Computed values

We ran DFT-PBEsol on SrLaAgS$_3$ [C2/m] and found that its E$_{form}$ is -1.66 eV atom⁻¹. We ran DFT-HSE06 on Mg$_2$SeTe [P3m1] (-1% isotropic strain within the (0001) plane) and found that its theoretical minimum vertical band gap is 2.595 eV. We ran Stillinger-Weber (force field) on Cd$_3$HgSe$_4$ [P$\bar{4}$3m] (remark: without LO-TO splitting) and found that its highest phonon wavenumber at q = 0 (without LO–TO splitting) is 252 cm⁻¹. We ran vdW-DF-C09 on CGe2Si5 [I-42m] and found that its lowest optical phonon frequency at Γ (imaginary shown as negative) is 133.1 cm⁻¹. We ran DFT-PBEsol on Mg$_3$ZnO$_4$ [P$\bar{6}$m2] (+0.75% isotropic strain within the (0001) plane) and found that its volume is 11.2 Å^3/atom. We ran SevenNet-l3i5 (machine-learned potential) on Zn$_5$HgO$_6$ [C2/m] and found that its lowest optical phonon frequency at Γ (imaginary shown as negative) is -66.26 cm⁻¹. We ran MACE-MPA-0 (machine-learned potential) on YCuZn [C2/m] and found that its E$_{form}$ is -0.34 eV atom⁻¹. When SrZnPd$_4$ [Cmmm] is calculated with SevenNet-l3i5 (machine-learned potential), the isotropic shear modulus μ (Hill approximation) is 35.45 GPa, the polycrystalline Young's modulus (Hill) is 94.95 GPa, the largest normal-mode wavenumber at the simulation cell's Brillouin-zone center is 224.0 cm⁻¹, the Hill-averaged Poisson ratio is 0.339, the v$_L$ (polycrystal) is 4.147 km/s and the aggregate shear-wave velocity V$_S$ is 2.045 km/s. We ran DFT-HSE06 on Zr$_2$N$_2$O [I4/mmm] and found that its theoretical minimum vertical band gap is 3.039 eV. We ran DFT-HSE06 on Pb3ZnSe4 [P4/mmm] and found that its volume is 27.4 Å^3/atom. We ran DFT-PBEsol on Cs$_2$BaZn$_2$Se$_4$ [C2/m] and found that its E$_{form}$ is -1.19 eV atom⁻¹. We ran MS2 on CaPtP [P$\bar{6}$m2] (remark: doubtful: it includes the strain energy of another functional's geometry) and found that its E$_{form}$ is -1.00 eV atom⁻¹.